Simulation summary

Calculations on the Va<sub>Al</sub>-Va<sub>N</sub> associate in wurtzite aluminium nitride (spin magnetic moments of 1 and 0 μB in charge states +1 and 0, respectively, metastable in charge state 0) with HISS (remark: such values missed their lab check) yield a vertical emission energy if radiative (electron capture at charge +1) of 3.47 eV, a vertical photoionization energy (electron release from charge 0) of 5.27 eV, a vertical emission energy if radiative (hole capture at charge 0) of 1.35 eV and a vertical photoionization energy (hole release from charge +1) of 3.15 eV.